First-principles data

| formula | symmetry | system | functional | remark | average volume per atom [Å³/atom] |
|---|---|---|---|---|---|
| Cu2CrGaO4 | No. 164 | ↑↑ spin arrangement | GGA-PBEsol | - | 10.8 |
| MnAl | P4/mmm | +3% uniaxial strain along [110] | PET-OMat-S (machine-learned potential) | - | 13.4 |
| Sn2Pb7Si | No. 8 | - | SCAN+rVV10 | - | 36.6 |
| Pt4Cu3Al | No. 139 | - | EAM (force field) | doubtful: it relaxed to a cell whose proportions differ from the given one's by over 8% | 13.4 |
| Rh3NiAl6 | No. 38 | - | r2SCAN meta-GGA | - | 13.4 |
| Ir7Pt | No. 42 | - | PET-OMat-S (machine-learned potential) | - | 14.7 |
| Sr3HfTiO7 | No. 107 | +2.25% isotropic strain within the (110) plane | GGA-PBEsol | - | 14.1 |
| Nb10Pb7 | No. 162 | -2.4% isotropic strain within the (0001) plane | HSE06 hybrid DFT | - | 20.5 |